[r2SCAN molecular dynamics] initially bare Mo(110), then modified (added H: 7.2 per nm²), recoil ejection of MoH from the surface, kick along the outward normal to the group MoH as a whole with ligands that it shared with its neighbours, which has 10 Mo-Mo, 1 Mo-H and 2 H-Mo bonds to the surface and whose Mo lies 1.11 Å below the highest atom, 0.84 nm² cell at 0 K, one trajectory after a recoil of 8.089 eV, the departing fragment being the kicked atoms with any ligands that hung on them, less any that have broken away: rise of the departing fragment (at 145.93 fs) = 3.50 Å, rise of the departing fragment (at 196.18 fs) = 4.01 Å
[r2SCAN molecular dynamics] initially clean Al(110) surface with Cl at a coverage of 8.9 × 10¹⁴ cm⁻², recoil ejection of AlCl2 from the surface, 3.123 eV kick of the AlCl2 group as a whole away from the surface along its normal, attached through 2 Al-Cl bonds, Al 1.66 Å below the topmost atom, 0.90 nm² cell at 0 K, one trajectory, fragment = kicked atoms with any co-departing ligands, minus dropped ones (remark: may be off, as the trajectory didn't conserve energy well): rise of the departing fragment (at 22.67 fs) = 0.55 Å, rise of the departing fragment (at 45.73 fs) = 1.02 Å, rise of the departing fragment (at 80.79 fs) = 1.52 Å, rise of the departing fragment (at 131.44 fs) = 2.03 Å, rise of the departing fragment (at 174.29 fs) = 2.52 Å, rise of the departing fragment (at 213.25 fs) = 3.04 Å
[r2SCAN molecular dynamics] hydroxylated monoclinic HfO2(-111) (2.3 terminal and 2.3 bridging OH per nm²) with OH replaced by F at 3.1 per nm², recoil ejection of HfF2 from the surface, one trajectory at a recoil energy of 17.37 eV, collective outward-normal kick to HfF2 including bridging ligands, 5 Hf-O and 1 F-Hf surface bonds, Hf 1.85 Å below the highest atom, 1.31 nm² cell, 0 K, departing species defined as the kicked atoms and any ligands hanging on them, excluding any that split off (remark: may be off, as the trajectory didn't conserve energy well): rise of the departing fragment (at 13.3 fs) = 0.51 Å, rise of the departing fragment (at 28.3 fs) = 1.04 Å, rise of the departing fragment (at 43.3 fs) = 1.52 Å, rise of the departing fragment (at 61.3 fs) = 2.01 Å, rise of the departing fragment (at 85.3 fs) = 2.52 Å, rise of the departing fragment (at 116.8 fs) = 3.02 Å
[r2SCAN molecular dynamics] fluorinated anatase TiO2(101), with 5.2 terminal F and 5.2 bridging F per nm², recoil ejection of TiF from the surface, one trajectory at a recoil energy of 24.8 eV, collective outward-normal kick to TiF including bridging ligands, 5 Ti-O and 1 F-Ti surface bonds, Ti 2.80 Å below the highest atom, 1.16 nm² cell, 0 K, departing species defined as the kicked atoms and any ligands hanging on them, excluding any that split off: rise of the departing fragment (at 6.46 fs) = 0.54 Å, rise of the departing fragment (at 13.24 fs) = 1.07 Å, rise of the departing fragment (at 20.48 fs) = 1.58 Å, rise of the departing fragment (at 27.1 fs) = 2.00 Å, rise of the departing fragment (at 35.97 fs) = 2.51 Å, rise of the departing fragment (at 46.32 fs) = 3.02 Å
[r2SCAN molecular dynamics] monoclinic ZrO2(-111) after fluorination to a coverage of 18.0 F/nm², recoil ejection of ZrF from the surface, single trajectory, 15.45 eV kick to the whole ZrF group along the outward normal (3 Zr-O and 4 Zr-F surface bonds, Zr 1.80 Å below the topmost atom), 1.33 nm² cell at 0 K, fragment taken as the kicked atoms with the ligands they carried, less any lost on the way: rise of the departing fragment (at 98.34 fs) = 3.53 Å, rise of the departing fragment (at 119.46 fs) = 4.02 Å, rise of the departing fragment (at 143.12 fs) = 4.55 Å, rise of the departing fragment (at 166.72 fs) = 5.01 Å, rise of the departing fragment (at 194.8 fs) = 5.54 Å
[r2SCAN molecular dynamics] α-Al2O3(0001), initially bare, with O replaced by 2 F at 7.3 per nm², recoil ejection of AlF from the surface, single trajectory, 8.51 eV kick to the whole AlF group along the outward normal (1 Al-O and 2 Al-F surface bonds, Al 0.88 Å below the topmost atom), 1.37 nm² cell at 0 K, fragment taken as the kicked atoms with the ligands they carried, less any lost on the way: rise of the departing fragment (at 155.91 fs) = 3.51 Å, rise of the departing fragment (at 251.57 fs) = 4.01 Å
[r2SCAN molecular dynamics] H-passivated Si(111) (initially one H per top-layer Si) with HF added at a coverage of 3.5 nm⁻², recoil ejection of F from the surface, kick along the outward normal to the F atom, which has 1 F-Si bond to the surface and lies 0.28 Å below the highest atom, 1.15 nm² cell at 0 K, one trajectory after a recoil of 4.66 eV, the departing fragment being the kicked atoms with any ligands that hung on them, less any that have broken away (remark: may be off, as the trajectory didn't conserve energy well): rise of the departing fragment (at 8.06 fs) = 0.53 Å, rise of the departing fragment (at 17.01 fs) = 1.01 Å, rise of the departing fragment (at 36.51 fs) = 1.51 Å, rise of the departing fragment (at 56.01 fs) = 2.01 Å, rise of the departing fragment (at 146.01 fs) = 2.51 Å, rise of the departing fragment (at 285.51 fs) = 3.03 Å
[r2SCAN molecular dynamics] rearranged form of amorphous SiO2 with free OH, then modified (added HF: 0.7 per nm²), recoil ejection of SiF(OH) from the surface, kick along the outward normal to the group SiF(OH) as a whole, which has 2 Si-O bonds to the surface and whose Si lies 1.39 Å below the highest atom, 1.45 nm² cell at 0 K, one trajectory after a recoil of 18.65 eV, the departing fragment being the kicked atoms with any ligands that hung on them, less any that have broken away (remark: a learned potential made the glass): rise of the departing fragment (at 7.19 fs) = 0.53 Å, rise of the departing fragment (at 15.5 fs) = 1.06 Å, rise of the departing fragment (at 23.93 fs) = 1.52 Å, rise of the departing fragment (at 36.54 fs) = 2.01 Å, rise of the departing fragment (at 61.71 fs) = 2.50 Å, rise of the departing fragment (at 103.71 fs) = 3.00 Å
[r2SCAN molecular dynamics] AlN(0001), with three F for every four top Al atoms, recoil ejection of AlF from the surface, kick along the outward normal to the group AlF as a whole with ligands that it shared with its neighbours, which has 3 Al-N and 1 F-Al bonds to the surface and whose Al lies 1.81 Å below the highest atom, 1.00 nm² cell at 0 K, one trajectory after a recoil of 13.7 eV, the departing fragment being the kicked atoms with any ligands that hung on them, less any that have broken away: rise of the departing fragment (at 7.24 fs) = 0.54 Å, rise of the departing fragment (at 15.16 fs) = 1.06 Å, rise of the departing fragment (at 24.25 fs) = 1.55 Å, rise of the departing fragment (at 36.52 fs) = 2.04 Å, rise of the departing fragment (at 54.69 fs) = 2.52 Å, rise of the departing fragment (at 77.36 fs) = 3.01 Å